Calculations on a Si dangling bond (backed by three Si, a centre of the Pb family) near the interface of Si(001) surface covered with Si4O5N2 (0.9 Å into the Si from interface 1, total charge 0, reaction: Si• + HF → Si-F + H) with HSE06 (remark: one path at one site in one model; a route with other bond changes is lower; the released atom ends up bonded, not free; an end point may not be fully relaxed; more than one step, with one saddle converged; not checked against measurements) yield an energy of the transition state with respect to the neutral dangling bond plus free HF of 1.43 eV. Calculations on freestanding 1T-PtSe2 monolayer with one Al adatom with rev-vdW-DF2 (remark: the same atoms are lower as another defect; such values missed their lab check) yield a (+/2+) defect level above the top of the valence band of -0.82 eV, a (+/2+) defect level below the bottom of the conduction band of 2.13 eV and a position of the +2/+1 defect transition level relative to E_vac of -6.68 eV. Calculations on the gas-phase dissociative ionization e⁻ + PhCN → Ph + CN⁺ + 2 e⁻ (parent molecule: benzonitrile) with CCSD(T)//ωB97X-D3(BJ) yield a thermodynamic threshold (T = 0 K) of 19.73 eV. With r2SCAN-D4//ωB97X-D3(BJ), we obtain for gaseous CH2FCN (name: fluoroacetonitrile) an IP_ad of 11.94 eV. With r2SCAN+rVV10, we obtain for wurtzite AlN with 33.3% Gd on the cation sublattice (zero external stress, random alloy modelled by one Al32Gd16N48 SQS) a crystal density of 5.510 g/cm^3, an effective frequency of polar phonons polarised perpendicular to c of 525 cm⁻¹ and an effective frequency of polar phonons polarized along c of 442 cm⁻¹. With r2SCAN on r2SCAN+rVV10 geometries, we obtain for a Ru atom (in C8H10O2Ru; bonded to 6 C, and to O and 2 Mo of the surface) of reacted tricarbonyl(2,3-dimethylbutadiene)ruthenium (split into C8H10O2Ru (on Mo and O) and CO (on Mo)) on Mo(110)-(2×1) with 0.5 ML of O in threefold hollow sites (at a coverage of 0.89/nm²) (remark: other products may be lower) a net Bader charge of the ruthenium atom in the ground state of 0.64 e, a Bader charge on core-ionised Ru, counting the hole's positive charge of 0.29 e and an adsorbate Bader electron gain in the core-hole state (overstates charge transfer) of 1.03. Calculations on wurtzite AlN with Mg on 8.33% of the cation sites and Ti on 8.33% of the cation sites ((0001) film at +1% biaxial strain, one quasi-random Al40Mg4Ti4N48 cell) with LDA (remark: not checked against measurements) yield an ε11^S (static, ⊥ c) of 9.09 and a clamped static relative permittivity along the c axis of 11.95. Calculations on gaseous MoI3 (name: molybdenum triiodide) with B2GP-PLYP-D3(BJ)//ωB97X-D3(BJ) (remark: not checked against measurements) yield an IP_ad of 7.92 eV and an AEA of 2.81 eV. With r2SCAN-D4//ωB97X-D3(BJ), we obtain for the gas-phase oxidative addition Rh(CH2CHCH2)(CO)2 + Si2H6 → Rh(CH2CHCH2)(SiH3)2(CO)2 (remark: the same calculation in ωB97M-V missed its lab check on transition metals' reaction enthalpies) a 298 K reaction enthalpy of -60.7 kJ mol⁻¹. Calculations on Zr on C's site in 4H-SiC (P63mc) (on the 2a site with 4 Si neighbours at a mean 1.89 Å) with G0W0 from r2SCAN + r2SCAN relaxation energies (remark: less sure for a partly filled d or f shell; an unsure finite-size correction; the host's gap may be too narrow; not converged with the cell's size; not checked against measurements) yield a (2+/3+) defect level above the top of the valence band of 0.99 eV. With ωB97X-D3(BJ), we obtain for gaseous B(CF3)2⁻ (triplet, anion of: bis(trifluoromethyl)boron) (remark: a ground state's spin is unsure) a vibrational zero-point energy of 0.802 eV. Calculations on N_i migration in scandium trialuminide (No. 221) (at the highest-energy saddle point for 3D diffusion, N coordinated by 2 Al and 2 Sc) with r²SCAN (remark: rough, from a coarse k-mesh) yield an Ω_rel of 11.5 Å³. With r²SCAN, we obtain for one F atom replacing one O atom in amorphous In-Ga oxide (In:Ga atomic ratio 1:5) (site: O, original bonds: O–Ga 1.85 Å, O–Ga 1.87 Å, O–Ga 1.95 Å) (remark: a learned potential made the glass; not checked against measurements; one site in one model; may include the glass's own relaxation; the ion has left its site, so it's more like an interstitial near a neutral vacancy) a (-/+) defect level below the bottom of the conduction band of -0.54 eV. With r2SCAN+rVV10, we obtain for monoclinic (P21/c) ZrO2 with Al on 6.25% and Gd on 6.25% of cation sites and compensating vacancies on 3.12% of O sites (zero external stress, random alloy modelled by one Zr28Al2Gd2O62 SQS) a ⟨Z*⟩ of Al of 3.35 e, a ⟨Z*⟩ of Zr of 5.21 e, a ⟨Z*⟩ of Gd of 3.97 e and a ⟨Z*⟩ of O of -2.59 e. Calculations on marcasite-type copper diselenide (r²SCAN meta-GGA geometry, axes labelled b, a, c from longest to shortest) with HSE06 yield a ballistic conductance per unit area across the (001) plane of 0.523 ×10¹⁵ S/m², a ballistic conductance per unit area across the (100) plane of 0.616 ×10¹⁵ S/m², a ballistic conductance per unit area across the (010) plane of 0.445 ×10¹⁵ S/m², a ballistic conductance per unit area across the (110) plane of 0.586 ×10¹⁵ S/m², a ballistic conductance per unit area across the (101) plane of 0.558 ×10¹⁵ S/m² and a ballistic conductance per unit area across the (011) plane of 0.532 ×10¹⁵ S/m². Calculations on the reaction RuCp2 → C10H9Ru* + H* (by C-H scission; RuCp2 = bis(cyclopentadienyl)ruthenium) on bare W(110) surface (simulation cell cross-section 1.13 nm²) with optB88-vdW//r2SCAN+rVV10 (remark: r2SCAN+rVV10 missed its lab check on barriers; crowded by its periodic images; the adsorbed molecule has a nearly broken bond) yield an energy barrier with respect to the adsorbed state of 0.12 eV. Calculations on thermal atomic layer deposition of TaSi2 from Ta(CH3O)5 followed by SiH3Cl on the Si-terminated TaSi2(10-12) surface (doses: 10 Pa for 2 s then 100 Pa for 10 s, with 5 s purges) with a mean-field microkinetic model on rev-vdW-DF2 (worse than guessing on published processes) (remark: this model missed its lab check; growth from the precursor alone may be false; the model has no sink for the precursor's carbon, so any that stays limits growth; saturation is unsure, as dense layers rebuild the surface; no growth of TaSi2, with solid SiC favoured; that may be false, as this functional puts deposition too far uphill) yield a net GPC (Si, 100 °C) of 0.00 atoms/nm², a net GPC (Ta, 100 °C) of 0.00 atoms/nm², a net GPC (Si, 200 °C) of 0.00 atoms/nm², a net GPC (Ta, 200 °C) of 0.00 atoms/nm², a net GPC (Si, 300 °C) of 0.00 atoms/nm² and a net GPC (Ta, 300 °C) of 0.00 atoms/nm². Calculations on an antiparallel bilayer of MgCl2 on H-MoTe2 in AbA CbA stacking (anion positions in capital letters, lowest plane first, strained to remove the lattice mismatch) with HSE06 on r2SCAN+rVV10 geometries (remark: not checked against measurements) yield a VBM at K relative to the vacuum level above of -5.084 eV, a layer 1 contribution to the VBM (layers counted from the bottom) of 100 %, a layer 2 contribution to the VBM (layers counted from the bottom) of 0.00 %, a K-valley conduction band edge Ec relative to the vacuum level on the upper side of -3.641 eV, a proportion of the conduction-band-edge state localised in layer 1 from the bottom of 100 % and a proportion of the conduction-band-edge state localised in layer 2 from the bottom of 0.00 %. Calculations on an O atom (neighbours Ga at 1.83 Å (which has 5 O), Zn at 1.86 Å (4 O), Zn at 2.00 Å (5 O)) in amorphous In-Ga-Zn oxide (In:Ga:Zn = 1:2:1) (defect-free, quenched sample 4, 1 eV broadening, energy scale calibrated to ZnO's measured peak) with LAK with a full core hole on r2SCAN geometries (remark: not checked against measurements; a learned potential made the glass) yield a σ_peak (O K-edge absorption, 1st of 2 peaks) of 1.04 Mb and an oxygen K-edge photoabsorption cross section at peak 2 of 2 of 0.52 Mb. Calculations on wurtzite Al0.75Sc0.25N with Gd on 4.17% of the cation sites (stress-free, one quasi-random Al34Sc12Gd2N48 cell, uniform polarization reversal through the layered hexagonal structure) with LDA (remark: the same calculation in r2SCAN+rVV10 missed its lab check; real films switch at far lower fields) yield an intrinsic coercive field for forward switching, from the steepest slope of the energy path of 14.1 MV/cm and an intrinsic coercive field from the maximum slope of the switching path, backward of 13.5 MV/cm. With B2GP-PLYP-D3(BJ)//ωB97X-D3(BJ), we obtain for the gas-phase dissociative electron attachment e⁻ + MgCp(SH) → Mg(SH)⁻ + Cp (remark: not checked against measurements) a thermodynamic threshold (T = 0 K) of 2.24 eV. With r2SCAN+rVV10//rev-vdW-DF2, we obtain for dissociation of adsorbed Co(CH3C(O)CHC(CH2)O) into adsorbed Co and adsorbed CH3C(O)CHC(CH2)O on Co/Si-terminated CoSi(100) (remark: the same calculation in rev-vdW-DF2 missed its lab check; the energy of spin polarization is rev-vdW-DF2's; may be too high, as its change with spin is borrowed; DFT didn't follow the whole path; the slab's lower magnetic state isn't used) an energy barrier for the surface reaction from the adsorbed initial state of 1.44 eV. With rev-vdW-DF2, we obtain for AlH3Cl(a) → AlH2Cl(a) + H(a) on NiAl(110)-Al/Ni (remark: this method missed its lab check) an energy barrier for the surface reaction from the adsorbed initial state of 0.05 eV. With r²SCAN, we obtain for a Ga atom (bonded to 4 O at 1.80 to 1.95 Å) in InGaZnO4 (amorphous, quench rate = 270 K/ps) (pristine structure from quench run 4) (remark: such values missed their lab check; a learned potential made the glass) a gallium-71 quadrupolar coupling C_Q of 26.7 MHz and an electric field gradient asymmetry parameter of 0.78.